Simulation summary

ωB97M-V//r2SCAN+rVV10 predicts that CHF3 adsorbed on fluorinated β-Ga2O3(010), with 2.9 terminal F and 8.7 bridging F per nm² (coverage 0.73 per nm², intact) (remark: not checked against measurements; the surface is metastable, as it has a lower form) has an adsorption energy, defined as E(adsorbate/surface) − E(surface) − E(free adsorbate) of -0.63 eV.
HSE06 on r2SCAN geometries gives an O atom (neighbours Ga at 1.91 Å (which has 4 O), In at 2.18 Å (5 O), In at 2.27 Å (6 O), In at 2.42 Å (4 O); 3.4 Å from the defect) at an O vacancy (charge +1; the missing O was bonded to 1 In and 2 Ga; nearest metals In at 2.1 Å, Ga at 2.3 Å, Ga at 2.4 Å, In at 3.1 Å and Ga at 3.5 Å) in amorphous In-Ga oxide (In:Ga = 1:2) (remark: not checked against measurements; a learned potential made the glass; this form is never the stable one in HSE06) a ¹⁷O a_iso of -72.4 MHz, a smallest-magnitude principal value of the ¹⁷O hyperfine tensor of -61.4 MHz, a principal value of A(¹⁷O) with the second-largest magnitude of -62.0 MHz and a ¹⁷O hyperfine tensor eigenvalue of greatest magnitude of -93.8 MHz.